[optB88-vdW] PtSnS2Se2 [P3m1, No. 156], neutral antisite Sn on the S sublattice (Sn_S) (site 1 of 2), 24-atom simulation cell (remark: doubtful): total spin moment ms of the cell = 0.450 μ_B, largest atomic spin magnetic moment = 0.053 μ_B